Computed values

When ScCu4Si2 (P42/mnm) is calculated with DFT-r2SCAN, the compression modulus is 139 GPa.

When Bi3Au8Ca (R3m) is calculated with r2SCAN+rVV10, the compression modulus is 110 GPa.